Simulation summary

gallium aluminum arsenide (GaAl4As5) [I-4], (100)-oriented surface, 13.5 Å film
functional: PBE+D3
ionisation energy: 4.92 eV